Calculated properties

| crystal | symmetry | case | method | result |
|---|---|---|---|---|
| scandium telluride (ScTe) | Fm-3m | (100)-oriented surface | r²SCAN+rVV10 | γ_surf 0.43 J/m2 |
| copper selenide (Cu2Se3) | C2 | - | r²SCAN+rVV10 | volumetric mass density 6.27 g/cm3; formation energy ΔEcp relative to the most competing phases 97 meV atom⁻¹; cohesive energy 3.33 eV atom⁻¹ |
| lithium lutetium magnesium nitride (LiLuMgN2) | P3m1 | - | HSE06 | calculated energy gap 3.32 eV |
| actinium gallium oxide (AcGaO3) | R-3c | - | r²SCAN+U | calculated smallest direct gap 3.97 eV |